First-principles data

## AlBNAs (P$\bar{6}$m2, No. 187)
PBE+D3(BJ) results
highest zone-centre vibration of the computed cell: 951.5 cm⁻¹

## Nb2CN (R-3m)
PBE results
density of states within about 0.2 eV of the Fermi level: 0.312 states/eV per atom
mean Fermi velocity: 7.344 10⁵ m/s

## RbGaF$_4$(100) (I$\bar{4}$m2, No. 119), 11.1 Å slab
PBE results
electron affinity: 3.29 eV

## Ga$_2$NP(11$\bar{2}$0) (P3m1, No. 156), 7.0 Å slab
PBEsol results
ionization energy: 5.33 eV

## HfSe2, sheet
PBEsol results
electron affinity: 5.03 eV

## Sr$_3$Zn$_6$Sb$_2$As$_4$ (C2/m, No. 12)
PW91 results
volume: 24.7 Å³/atom

## Ga$_2$AlAs$_3$ (Imm2, No. 44)
PBE results
formation energy: -0.39 eV/atom

## rhombohedral PbSiS3 (R3c)
PBEsol results
elastic constant C44: 2.83 GPa

## RbLiSe (P4/nmm), Pt substituting for Li, 1 in 8
PBE results
net spin moment of the cell: 1 μB
largest spin moment on one atom: 0.484 μB

## ramsdellite MnO$_2$(001), 9.3 Å slab
PW91 results
remark: not the ground state
largest spin moment on one atom: 2.808 μB

## Ga4AlPAs4 (Cm), neutral P-on-As antisite (site 1 of 4), 30-atom cell
HSE06@PBE results
calculated widest gap near the Fermi level: 1.660 eV
calculated gap between filled and empty levels: 1.660 eV

## ordered In$_{0.5}$Ga$_{0.5}$N (Pmc2$_1$, No. 26)
GFN1-xTB (tight binding) results
volume: 14.9 Å³/atom